{"formula": "gaseous InCl(NEt2)", "case": "name: chloro(diethylamido)indium", "xc": "r2SCAN-D4//ωB97X-D3(BJ)", "remark": "not checked against measurements", "vertical ionization potential [eV]": 8.07, "electron affinity at the fixed neutral geometry [eV]": 1.36, "adiabatic electron affinity [eV]": 2.34, "vertical detachment energy of the anion [eV]": 2.79}
{"formula": "bare Ru(0001)", "case": "intact adsorbed SiH3(NiPr2), coverage 0.99 per nm²", "xc": "r2SCAN on r2SCAN+rVV10 geometries", "remark": "at best metastable, as a reacted form is lower", "Φ (with adsorbate) [eV]": 4.21}
{"formula": "amorphous Al2O3 with a surface fluorine density of 7.2 nm⁻²", "case": "C atom (in C2H6In; bonded to 3 H and In; one of 2 alike) of reacted InMe3 (split into C2H6In (on F) and CH3 (on Al)), adsorbate coverage of 0.90 per nm²", "xc": "r2SCAN ΔSCF on r2SCAN+rVV10 geometries", "remark": "not checked against measurements; one small patch, and a learned potential made the glass; the surface is metastable, as it has a lower form; other products may be lower", "C 1s core-level shift (CLS) referenced to C with 3 H and one In as bonded neighbors in the free TMIn molecule [eV]": 1.66, "initial-state part of the C 1s shift (relative to C bonded to 3 H and In in gaseous InMe3) [eV]": 2.22, "final-state (screening) part of the C 1s shift (relative to C bonded to 3 H and In in gaseous InMe3) [eV]": -0.56}
{"formula": "MoO(acac) adsorbed on Mo(111)", "case": "acac: acetylacetonate", "xc": "optB88-vdW//rev-vdW-DF2", "remark": "the same calculation in rev-vdW-DF2 missed its lab check", "formation energy w.r.t. Mo(s) + CH4(g) + H2O(g) + H2(g) [eV]": 0.76}
{"formula": "the gas-phase protolysis Pt(CH3)2(cod) + CH3OH → Pt(CH3O)(CH3)(cod) + CH4", "case": "cod: 1,5-cyclooctadiene", "xc": "ωB97X-D3(BJ)", "entropy of the singlet transition state relative to the separated reactants at 298 K and 1 bar [J/(mol K)]": -177.8, "ΔZPVE from the separated reactants to the singlet TS [kJ/mol]": -6.0}
{"formula": "clean (010) face of orthorhombic NiSi (Pnma, shortest axis b)", "case": "N atom (in C6H18N3Si; bonded to 2 C and Si, and to Si of the surface) of reacted SiH(NMe2)3 (split into C6H18N3Si (on Si) and H (on Ni)), adsorbate coverage of 0.89 per nm²", "xc": "RPBE ΔSCF on r2SCAN+rVV10 geometries", "remark": "its lab check passed, but had no case like this; the thin slab distorts; the surface is metastable, as it has a lower form; other products may be lower", "N 1s core-level binding energy relative to EF (calibrated against one experimental peak) [eV]": 400.14}
{"formula": "alpha-Ga2O3", "sg": "R-3c", "case": "As on O's site, with the pure elements as reservoirs", "xc": "r2SCAN with HSE06 band edges", "remark": "an unsure finite-size correction; not checked against measurements", "formation energy ΔEf with the Fermi level at the center of the bandgap [eV]": 6.11, "stable charge state q at midgap EF [e]": 5}
{"formula": "hydroxylated m-HfO2(-111) slab with 2.3 singly coordinated and 2.3 bridge-bonded OH groups per nm² of surface", "case": "Si atom (in C4H12NSi; bonded to N and 2 C, and to O of the surface) of the adsorbed product of the step O-H* + SiMe2(NMe2)2 → O-SiMe2(NMe2)* + HNMe2, adsorbate coverage of 0.76 per nm²", "xc": "r2SCAN ΔSCF on r2SCAN+rVV10 geometries", "remark": "not checked against measurements; the product may have lower forms", "Si 2p3/2 core-level shift relative to Si bonded to 2 N and 2 C in gas-phase SiMe2(NMe2)2 [eV]": 0.08, "initial-state part of the Si 2p3/2 shift (relative to Si bonded to 2 N and 2 C in gaseous SiMe2(NMe2)2) [eV]": 1.08, "final-state (screening) part of the Si 2p3/2 shift (relative to Si bonded to 2 N and 2 C in gaseous SiMe2(NMe2)2) [eV]": -1.00}
{"formula": "Ga/Nb-substituted SrTiO3 in the perovskite structure (1 Ti-site Ga and 1 Ti-site Nb per 8 f.u.)", "case": "lowest-energy configuration found, zero stress, space group P1", "xc": "r2SCAN+rVV10", "remark": "not checked against measurements", "oxygen character of the valence-band-edge states": 0.97, "titanium character of the conduction-band-edge states": 0.78, "niobium character of the conduction-band-edge states": 0.15, "oxygen character of the conduction-band-edge states": 0.05}
{"formula": "TaCl5(g) + 5 AlI3(g) → Ta(s) + 5 AlClI2(g) + (5/2) I2(g)", "xc": "rev-vdW-DF2", "remark": "this method missed its lab check, putting depositions too far uphill", "ΔEel for the reaction [eV]": 3.58, "reaction free energy at 200 °C with each gas at 1 bar [eV]": 2.42, "reaction free energy at 300 °C with each gas at 1 bar [eV]": 2.20, "reaction free energy at 400 °C with each gas at 1 bar [eV]": 1.97}
{"formula": "gas-phase dissociative electron attachment e⁻ + GeMe3(OSiMe3) → GeMe2(OSiMe3) + CH3⁻", "xc": "ωB97M-V//ωB97X-D3(BJ)", "remark": "not checked against measurements", "thermodynamic energy threshold E_thr at 0 K [eV]": 3.39}
{"formula": "(10-11)[1-210] symmetric tilt grain boundary in AlB2-type TiB2", "xc": "r2SCAN meta-GGA", "distance from the center of the largest interstitial hole to the nearest nucleus [Å]": 1.80}
{"formula": "an isolated pair of neutral Br and Xe atoms", "case": "lowest electronic state found, relative to the separate atoms", "xc": "scalar-relativistic Hartree-Fock", "remark": "not checked against measurements", "energy relative to the separated atoms at R = 0.3 Å [eV]": 11022.5, "energy relative to the separated atoms at R = 0.35 Å [eV]": 7534.3, "energy relative to the separated atoms at R = 0.4 Å [eV]": 5221.3, "energy relative to the separated atoms at R = 0.45 Å [eV]": 3700.5, "energy relative to the separated atoms at R = 0.5 Å [eV]": 2715.4, "energy relative to the separated atoms at R = 0.6 Å [eV]": 1575.3}
{"formula": "CH3CHOH(a) → CH2CHOH(a) + H(a) on the Ni(111) facet", "xc": "r2SCAN+rVV10//rev-vdW-DF2", "remark": "the same calculation in rev-vdW-DF2 missed its lab check", "forward barrier Ea,fwd, referenced to the adsorbed reactant [eV]": 0.49}
{"formula": "CH2NC(a) → CHNC(a) + H(a) on the Ir(111) facet", "xc": "harmonic transition-state theory on optB88-vdW//rev-vdW-DF2", "remark": "the same calculation in rev-vdW-DF2 missed its lab check on barriers", "decadic logarithm of the forward rate coefficient in s⁻¹ at 200 °C": 1.8, "decadic logarithm of the forward rate coefficient in s⁻¹ at 300 °C": 3.5, "decadic logarithm of the forward rate coefficient in s⁻¹ at 400 °C": 4.8, "log10 of the reverse rate constant in s⁻¹ at 300 °C, per site at unit coverages": 5.5}
{"formula": "gas-phase protolytic ligand exchange between ScCl3 and HN(CH3)2 forming Sc(N(CH3)2)Cl2 and HCl", "xc": "PBE0-D3(BJ)//ωB97X-D3(BJ)", "remark": "the same calculation in ωB97M-V missed its lab check on transition metals' reaction enthalpies", "enthalpy of reaction at 298 K [kJ/mol]": 77.9}